Computed values

formula	system	theory	remark	result
unsupported 6-cation-layer slab model of the brookite TiO2 (100) surface	indices for (a, b, c) = (9.2, 5.4, 5.1) Å, 3 HF(ads) per 28 Å² on each side	one-shot HSE06 on r2SCAN+rVV10 orbitals and geometries	not checked against measurements; some molecules are loosely bound and turn easily; sensitive to the arrangement of H; one-shot gaps come out too wide in this compound; the k-mesh can miss a band edge	mean electron affinity of the two faces 4.30 eV; calculated bandgap (counting any surface states) 4.47 eV
free-standing HfO2 slab (parent phase: monoclinic P21/c, orientation: (010), cation layers: 6)	pristine surfaces, 2D lattice optimized, areas of the initial as-cut cell	one-shot HSE06 on r2SCAN+rVV10 orbitals and geometries	not checked against measurements; the k-mesh can miss a band edge	electron affinity from the bulk CBM, averaged over both surfaces 3.23 eV
freestanding (101)-oriented ZrO2 thin film 8 cation layers thick, cut from the ferroelectric orthorhombic Pca2_1 phase	c-axis polarization, per 37 Å² cell: 2 extra OH⁻ on the positive side, 2 extra H⁺ on the negative side	one-shot HSE06 on r2SCAN+rVV10 orbitals and geometries	not checked against measurements; it may have no barrier to the lower form; sensitive to the arrangement of H; only metastable; the k-mesh can miss a band edge	bulk-based EA of the positively polarized surface 0.82 eV; electron affinity from the bulk CBM at the negative polar surface 0.58 eV
a free-standing (001) film of 2 cation layers cut from polar orthorhombic (Pca21) Hf0.5Zr0.5O2	polar axis c, Hf and Zr in alternate planes, with 2 H2O taken up on each face and 1 × (H⁺ taken off on the positive face and H⁺ added on the negative face) per 26 Å² cell	HSE06 on r2SCAN+rVV10 geometries	not checked against measurements; sensitive to the arrangement of H; the k-mesh can miss a band edge	bulk-based EA of the positively polarized surface 1.08 eV; electron affinity from the bulk CBM at the negative polar surface 1.22 eV
free-standing (010) nanosheet of β-Ga2O3 (C2/m) containing 7 layers of cations	indexed with a = 12.2 Å, b = 3.0 Å, c = 5.8 Å, no adsorbates	r2SCAN+rVV10	not checked against measurements; it may have no barrier to the lower form; only metastable; the k-mesh can miss a band edge	electron affinity (EA) from the bulk conduction band minimum, higher-vacuum-level face 4.77 eV; E_vac − E_CBM(bulk) at the face with the lower vacuum level 4.58 eV